Computed values

crystal  space group  case  functional  tensile surface stress averaged over directions [N/m]
Ba6 O1 Si2  P2_1/c, No. 14  (010) slab, outermost layer Ba, subsurface Ba and Si  r2SCAN meta-GGA  0.6
C2 Si1 Ta4  Cmcm, No. 63  (130) slab, outermost layer Si, subsurface Ta  r2SCAN meta-GGA  3.8
Ga1 P1 Pt5  P4/mmm, No. 123  (001) slab, outermost layer half a layer of P, subsurface 2 Pt  r2SCAN meta-GGA  1.9
zinc-blende HgSe  F-43m, No. 216  (100) slab, outermost layer half a layer of Hg, subsurface Se  r²SCAN+rVV10  0.4
BaPt3Au2  P6/mmm  (11-21) surface, ending in half a plane of Pt over BaPt2Au2  r2SCAN meta-GGA  1.7
As3 Mn1 S6 Tl1  P31c, No. 159  (10-10) slab, outermost layer half a layer of S, subsurface S, As, Tl, As, S, 2 S, As, S, 2 Mn, S, As, 2 S, S, As, Tl, As, S, 2 S and S  r2SCAN meta-GGA  0.1
La1 Te3 Y1  Cmcm, No. 63  (021) slab, outermost layer half a layer of Y, subsurface Te  r²SCAN+rVV10  -0.1
fcc Pt  -  (100) slab, outermost layer Pt, subsurface Pt  r2SCAN meta-GGA  3.4
Cu2Sb-type MnAlGe  -  (100) slab, outermost layer MnAlGe, subsurface MnAlGe  r2SCAN meta-GGA  0.9
Pd5SbAs  P4/mmm  (001) surface, ending in half a plane of As over 2 Pd  r2SCAN meta-GGA  1.9
pseudobrookite MgTi2O5  -  (001) slab, outermost layer half a layer of MgO, subsurface O  r2SCAN meta-GGA  0.3
Ag2MgGeTe4  I-42m  (001) surface, ending in half a plane of Ag over 2 Te  r²SCAN+rVV10  0.2
Ce1 P2 Ru2  I4/mmm, No. 139  (101) slab, outermost layer P, subsurface Ru  r2SCAN meta-GGA  0.8
O6 Th1 Ti2  C2/c, No. 15  (110) slab, outermost layer O, subsurface O and ThTiO  r2SCAN meta-GGA  1.2
Ir4 Mn3 Ni1  Pmmm, No. 47  (112) slab, outermost layer Ir4 Mn3 Ni1, subsurface Ir4 Mn3 Ni1  r2SCAN meta-GGA  2.0
Ca1 Ge2 Rh2  I4/mmm, No. 139  (001) slab, outermost layer half a layer of Ca, subsurface Ge  r2SCAN meta-GGA  0.6